{"formula": "Mg1 Pd5 Si2", "sg": "Immm, #71", "xc": "DFT-r2SCAN", "unscreened intraband plasma energy [eV]": 4.31, "minimum unscreened plasma energy over polarizations [eV]": 3.65, "lowest volume plasmon energy E_p [eV]": 16.14, "plasmonic quality factor −ε_1/ε_2 at 633 nm": 0.24, "percentage of solar radiation absorbed by an opaque slab [%]": 38, "luminous transmittance of a 10 nm thick film [%]": 25}
{"formula": "Ni2 Sr1", "sg": "C2/m, #12", "xc": "DFT-r2SCAN", "unscreened intraband plasma energy [eV]": 2.67, "minimum unscreened plasma energy over polarizations [eV]": 1.61, "lowest volume plasmon energy E_p [eV]": 8.35, "plasmonic quality factor −ε_1/ε_2 at 633 nm": 0.13, "percentage of solar radiation absorbed by an opaque slab [%]": 44, "luminous transmittance of a 10 nm thick film [%]": 32}